PtSi (space group Pnma, orthorhombic), (111) face, outer planes as cut: Si/Pt/Si/Si at depths of 0.0/0.3/0.4/0.5 Å, axes: 5.7 × 3.6 × 6.0 Å by rev-vdW-DF2 (remark: not checked against measurements) → γ$_{surf}$ (at mid-range chemical potentials) 1.43 J/m2, γ$_{surf}$ (Si-poor limit) 1.52 J/m2, γ$_{surf}$ (Si-rich limit) 1.34 J/m2
gaseous ZrEtCl3, name: trichloro(ethyl)zirconium by binary-encounter-Bethe (BEB) theory on Hartree-Fock orbitals with an ωB97M-V threshold (remark: not checked against measurements; Hartree-Fock's electronic state may differ from DFT's) → peak total electron-impact ionisation cross-section 18.0 Å², electron energy at the peak of the ionisation cross section 73 eV
rupture of the Si–O linkage of Si(OH)$_2$F-OH by HF acting together with H$_3$O⁺ in water, associative mechanism, 3 additional explicit waters, preformed etchant complex at 1 mol/L by ωB97M-V/C-PCM//B3LYP-D4 (remark: this method missed its lab check) → Gibbs free energy of the reactant complex relative to the separated reactants at 25 °C 23.4 kJ/mol, relative Gibbs energy of TS1 (Si-F bond forming and H transfer, 25 °C, separated reactants taken as zero) 54.8 kJ/mol, Gibbs free energy of the first intermediate (adduct) relative to the separated reactants at 25 °C 45.3 kJ/mol, ΔG(IM2) relative to isolated reactants (adduct, T = 25 °C) 14.1 kJ/mol, G(TS3, Si-O breaking) − ΣG(isolated reactants) at 25 °C 15.9 kJ/mol, G(product complex) − G(separated reactants) at 25 °C 2.8 kJ/mol
polar orthorhombic (Pca21) ZrO2 with S on 3.12% of the anion sites, stress-free, Zr32O62S2 cell by PBEsol (remark: not checked against measurements) → unit-cell edge length a 5.287 Å, unit-cell edge b 5.084 Å, unit-cell parameter c 5.082 Å
rutile-structured TiO$_2$ with 2 aluminum substituted for titanium and 1 missing oxygen atom per 8 formula units, lowest arrangement found, (110) film strained 50% of the way to the lattice of IrO2, space group Cm, the ideal rutile cell's axes a ≤ b, single domain at 0 K and fixed strain by PBEsol (remark: the same calculation in r2SCAN+rVV10 missed its lab check; the cell is polar, so this may be a frozen ferroelectric's response; r2SCAN+rVV10 missed a lab check of how strain shifts anatase's soft mode; undoped rutile TiO2 comes out much too soft) → induced polarization along the film normal at E = 1 MV/cm (softer bias polarity) 2.80 μC cm⁻², out-of-plane energy storage density at 1 MV/cm (softer polarity) 1.43 J/cm³
RhScSi (space group Pnma, orthorhombic), r²SCAN geometry, b < a < c setting by LAK → G/A (ballistic) across (111) 0.316 ×10¹⁵ S/m²
Ru(CH3C(CH)C(CH2)CH3) adsorbed on Ru/Si-terminated CsCl-type RuSi(110) by RPBE//rev-vdW-DF2 (remark: the same calculation in rev-vdW-DF2 missed its lab check) → reaction energy of formation from solid ruthenium, gaseous CH$_4$ and gaseous H$_2$ 7.61 eV
cyclo[CCCHCHCHCH]* → CCHCHCHCHC* on Mo(110) by optB88-vdW//rev-vdW-DF2 (remark: the same calculation in rev-vdW-DF2 missed its lab check) → barrier height from the adsorbed reactant to the transition state 0.97 eV
alpha-Al2O3 (space group R-3c), P on O's site, charge 0, spin 1/2, about C2 symmetry, nucleus: Al with 5 O at 1.79 to 2.14 Å and 1 P at 2.24 Å, 2.24 Å from the atom with the most spin, mean of 2 alike by r²SCAN on HSE06 geometries → aluminum-27 nuclear quadrupole coupling eQV_zz/h -11.8 MHz, Voronoi spin population of the atom 0.040 electrons
CdS (space group P6$_3$mc, hexagonal), slip along [0001] on the (10-10) plane, interplanar spacing 2.40 Å at the slip plane by LDA on r²SCAN geometries (remark: not checked against measurements; a relaxation didn't converge; the crystal came apart on this path, so it's no barrier to slip) → γ$_{us}$ (normal relaxation only) 1347 mJ/m²
In(acac)3 adsorbed on fluorinated bixbyite In2O3(111), with 10.1 F per nm², coverage 0.56 × 10¹⁴ cm⁻², molecular state by r²SCAN+rVV10 (remark: partly dissociated, with a bond stretched by over 18%; one of several forms of this termination) → sum of the net atomic Bader charges over the adsorbate 0.16 e, VL shift upon adsorption -1.25 eV
freestanding (101)-oriented tetragonal HfO$_2$ (P42/nmc) thin film with a thickness of 6 cation layers, indexed on a 3.6 × 3.6 × 5.2 Å cell, bare, doped with 1 Al for Hf and 1 F for O per 45 Å² cell, dopants in the second cation layer by PBEsol on r²SCAN+rVV10 geometries (remark: not checked against measurements; the doped film is only metastable) → solution energy (taking up corundum and HF and giving off monoclinic HfO2 and H2O) -0.070 eV per Al, E$_{vac}$ offset change vs. undoped film (dopant-side face − far face) -0.55 eV
HNEtMe adsorbed on Si(100)-(2×1), with one H on each dimer atom, coverage 0.85 × 10¹⁴ cm⁻², molecular state by ωB97M-V//r²SCAN+rVV10 (remark: not checked against measurements) → adsorption energy (negative if bound) -0.39 eV
zinc-blende SiGe, interstitial Zn (Zn$_{i}$), ordered alloy, total magnetic moment 1 μB for q = +1 and 0 μB for q = 0 by HISS (remark: such values missed their lab check) → vertical transition energy for radiative electron capture, initial charge state +1 0.57 eV, optical ionization energy (vertical) for electron detrapping from charge 0 0.60 eV, E$_{em}$^vert (h⁺ capture, initial q = 0) 0.75 eV, vertical optical ionization energy, hole to the valence band, initial charge state +1 0.78 eV
W(110) (clean surface), reaction pyridine → C5H4N* + H* (by C-H scission), at a gas pressure of 10 Pa, in a 1.13 nm² simulation cell by transition-state theory on r²SCAN+rVV10 (remark: this method missed its lab check on sticking probabilities) → Arrhenius E$_a$ of the reaction from the adsorbed state at 250 °C 0.67 eV, log10 of the attempt frequency for reaction from the adsorbed state in s⁻¹ at 250 °C 13.5, log10 k$_{fwd}$ (k$_{fwd}$ in s⁻¹, adsorbed reactant) at 250 °C 7.0, log10 of the reverse rate constant in s⁻¹ at 250 °C 3.5, log10 of the fraction of impinging molecules that react at 250 °C 0.0
the aqueous cleavage of the Ge-O bond of Ge(OGeH3)(OH)2-OGeH3 (a cluster model of GeO2) by HCl, 3 further explicit waters, etchant at 1 mol/L, its parts already together, associative path by ωB97M-V/C-PCM//B3LYP-D4 (remark: this method missed its lab check; the change with temperature is unreliable) → base-10 logarithm of the per-bond Eyring rate in s⁻¹ at 80 °C and a pre-associated etchant concentration of 1 mol L⁻¹ 9.4